DFT results

## Zn4IrLu [F-43m]
DFT (r2SCAN) results
Lu-site Vzz: 0.00 ×10²¹ V/m²
Ir-site Vzz: 0.00 ×10²¹ V/m²
Zn-site Vzz: -1.59 ×10²¹ V/m²
Zn quadrupolar asymmetry parameter ηQ: 0.00
absolute value of eQV_zz/h at the zinc nucleus: 4.68 MHz
frequency of the uppermost Zn NQR line: 1.41 MHz

## Fe4MoZr [F-43m]
DFT (r2SCAN) results
mean atomic volume: 14.0 Å^3/atom